Computed values

r²SCAN run on non-crystalline InGaZnO4, O atom (bonded to 4 Zn; 2.85 Å from the defect) at an O vacancy holding one H (charge -1; as H on metal; the missing O was bonded to 1 Ga and 2 Zn; nearest metals Zn at 1.9 Å, Ga at 2.0 Å, Zn at 2.1 Å, Ga at 2.6 Å and Zn at 2.9 Å) (remark: not checked against measurements; a learned potential made the glass; metals trap two of the electrons, and in HSE06 such forms are almost never as stable as charge +1; includes a lasting rearrangement of the glass; without the cell's charged background, about 0.2 eV higher per unit of positive charge; with the core hole its sign may differ) finished: O 1s binding energy shift without final-state effects, relative to the O average in the defect-free film = -0.10 eV, initial-state O 1s core-level binding energy shift relative to the same atom in the defect-free structure = 0.14 eV